Simulation summary

Formula & Symmetry & System & Functional & Remark & Activation energy for Ni-vacancy-mediated diffusion at equilibrium under Ni-rich conditions, referenced to the most stable site [eV] & Al-rich equilibrium activation enthalpy of diffusion via V_Ni, with its most stable site as the zero of energy [eV] \\
\hline
NiAl (nickel monoaluminide) & No. 221 & Cu impurity, chemical-potential range limited by precipitation of the pure elements or by vacancies forming spontaneously, without other compounds as competing phases & PBEsol on r2SCAN geometries & the same calculation in r2SCAN missed its lab check; this route is in doubt & 4.76 & 2.67 \\